a free-standing (001) film of 6 cation layers cut from monoclinic (P21/c) HfO2, 2×1 cell, bare, doped with 1 La for Hf and 1 F for O per 53 Å² cell, dopants in the outermost cation layer | r2SCAN+rVV10 (remark: this method missed its lab check) | segregation energy E_seg relative to the centre of the film (negative if favourable) -3.178 eV per La